compound & symmetry & functional & result \\
\hline
ZnFeSnO4 & P4122 & r2SCAN+U & conduction-band density-of-states effective mass 0.29 m₀; effective density of states in the conduction band at 300 K 3.9e+18 cm⁻³; energy difference from the first conduction band to the next with the same spin 2.18 eV; effective mass (holes) 6.5 m₀; effective hole mass for density of states calculations 5.2 m₀; valence-band effective DOS at 300 K 3e+20 cm⁻³ \\
Ti$_2$ZnN & Cmcm & r²SCAN & electronic DOS at the Fermi energy 0.52 per eV per atom \\
La$_3$Cu$_2$Al$_2$ & Immm & r²SCAN & La 5d orbital occupancy per atom 2.3; occupied La 5d band center relative to the Fermi level -1.71 eV; La 4f orbital occupancy per atom 0.1; occupied La 4f band center relative to the Fermi level -1.17 eV; Cu 3d orbital occupancy per atom 9.7; occupied Cu 3d band center relative to the Fermi level -3.03 eV \\
C$_{12}$H$_{16}$Cu$_3$N$_{16}$O$_2$ & C2/m & r2SCAN+rVV10 & single-crystal elastic constant C11 67.8 GPa; single-crystal elastic constant C12 25.0 GPa; single-crystal elastic constant C13 18.6 GPa; single-crystal elastic constant C22 80.0 GPa; single-crystal elastic constant C23 50.1 GPa; single-crystal elastic constant C33 41.0 GPa \\